First-principles data

calcium orthogermanate (#14) by PBEsol => average electron effective mass 0.43 m₀
intermetallic MgTiHgGa (#47) by PBEsol => ρ_calc 8.166 g/cc, mean distance to the closest neighbouring atom 2.823 Å, lattice parameter a 3.897 Å, cell parameter along the b axis 4.086 Å, c lattice constant 4.374 Å, mean Hg-site bond distance (CN = 12) 2.915 Å
PbZn5Se2Te4 (#156), at the lattice parameters of HgZn5Se2Te4 by PBEsol => average electron effective mass 0.59 m₀
InAl2P2Sb (#8) by r2SCAN => bulk modulus B0 70 GPa
C3I3P3 (#167), at a pressure of 3 GPa by r2SCAN+D3(BJ) => computed lowest direct bandgap 1.317 eV
CaPAsO6 (#149) by vdW-DF (remark: doubtful) => hole effective mass (harmonic mean over directions) 5.601 m₀
barium indium phosphide (Ba2InP2) (#36), ε_biax = +1.5% in the (001) plane, all other strains zero by PBEsol => total energy per atom referenced to zero strain 3.094 meV/atom, half-trace of the in-plane stress tensor (compression negative) 1.111 GPa
plutonium osmium germanide (PuOs2Ge2) (#139) by MACE-MPA-0 (machine-learned potential) => formation energy from the elements -0.28 eV/atom
ordered PbNb0.5Ta0.5O3 (#123), at a pressure of 4 GPa by rVV10 => computed electronic band gap 0.00 eV
A15 Cr3Rh, biaxial ε∥ = +0.5%, (001) plane by r2SCAN => mean density of states in a window of roughly ±0.2 eV centred on EF 1.500 states/eV per atom, total energy per atom referenced to zero strain 1.034 meV/atom, half-trace of the in-plane stress tensor (compression negative) 2.605 GPa
hafnium molybdenum chromium nitride (HfMo2CrN4) (#187), P-6m2-ordered, unlike-pair fraction 14% by MGGAC => mean density of states in a window of roughly ±0.4 eV centred on EF 0.329 states/eV per atom, spin polarization P close to the Fermi level 4.16 %, largest single-site spin moment (m_max) 2.637 μ_B
intermetallic MnAg3Zn4 (#123) by TPSS => magnetic moment 0.36 μ_B/atom
YGaCO (#166) by PBEsol => Debye temperature from elastic wave velocities 573.9 K
K3SeO4F (#140), +0.75% shear, axes [100] and [001] by r2SCAN => total energy per atom referenced to zero strain 0.073 meV/atom, τ_shear 0.189 GPa
C10H4F3NO2S (#14), at a pressure of 4 GPa by HSE06+D3(BJ) => lowest zone-center optical phonon frequency (negative if imaginary) 22.95 cm-1
niobium molybdenum oxide (NbMo2O6) (#136), biaxial ε∥ = -3%, (100) plane by PBEsol => mean density of states in a window of roughly ±0.4 eV centred on EF 0.412 states/eV per atom, total energy per atom referenced to zero strain 15.69 meV/atom, half-trace of the in-plane stress tensor (compression negative) -7.601 GPa
HfZr2PdNi3Sb4 (#6), biaxial ε∥ = -0.8%, (001) plane by r2SCAN => lattice parameter a 6.744 Å, cell parameter along the b axis 4.161 Å, c lattice constant 7.521 Å, ρ_calc 8.904 g/cc, mean distance to the closest neighbouring atom 2.591 Å, shortest Hf–X distance (X in the first shell) 2.733 Å
intermetallic Nb3Au2 (#139), -1.5% axial strain in the [001] direction by OFR2 => mean density of states in a window of roughly ±0.2 eV centred on EF 0.658 states/eV per atom, total energy per atom referenced to zero strain 2.721 meV/atom, uniaxial tensile stress (negative in compression) -3.264 GPa
intermetallic MoRu6Co3 (#156), biaxial ε∥ = +1%, (10-10) plane by PBEsol+DMFT => maximum long-time d-shell magnetic moment in the paramagnetic phase 0.818 μ_B, maximum equal-time d-shell moment 1.766 μ_B, effective mass enhancement 1.793
VCl3, sheet by r2SCAN => mean distance to the closest neighbouring atom 2.384 Å, thickness d from the bottommost to the topmost atom 2.694 Å, lattice parameter a 6.046 Å, mean V-site bond distance (CN = 6) 2.384 Å
CsSbSeTe (#160) by PET-OMAD-S (machine-learned potential) (remark: without LO-TO splitting) => highest Γ-point phonon frequency 162 cm-1
indium selenide (In2Se5) (#9) by HLE16 => average electron effective mass 0.56 m₀
Mn3GeTe4 (#121), at the lattice parameters of Cu3GeTe4 by PBEsol+DMFT => maximum long-time d-shell magnetic moment in the paramagnetic phase 4.613 μ_B, maximum equal-time d-shell moment 4.655 μ_B
ordered Sc3P2Se0.5S0.5 (#5) by PET-MAD-S 1.6 (machine-learned potential) => lowest zone-center optical phonon frequency (negative if imaginary) 123.4 cm-1
Ca2CrO3Br (#129) by r2SCAN (remark: not the ground state) => hole effective mass (harmonic mean over directions) 2.972 m₀, largest single-site spin moment (m_max) 2.414 μ_B
gold indium antimonide (Au3InSb2) (#63) by SCAN => mean density of states in a window of roughly ±0.4 eV centred on EF 0.345 states/eV per atom
intermetallic Co2In (#12) by MACE-MPA-0 (machine-learned potential) => formation energy from the elements 0.21 eV/atom
intermetallic Mo2Co3 (#156), at a pressure of 12 GPa by PBEsol => cell volume per atom 11.9 Å^3/atom
ordered GaTe0.5Se0.5 (#164), P-3m1-ordered, unlike-pair fraction 17% by MACE-MPA-0+D3(BJ) (machine-learned potential) => cell volume per atom 27.1 Å^3/atom
zirconium hafnium sulfide (ZrHf2S) (#63) by vdW-DF-cx => formation energy from the elements -0.94 eV/atom
scandium(III) selenide (#70), biaxial ε∥ = -1%, (001) plane by HSE06 => cell volume per atom 23.9 Å^3/atom
InYPd5AsP (P4mm) by r2SCAN => formation energy from the elements -0.80 eV/atom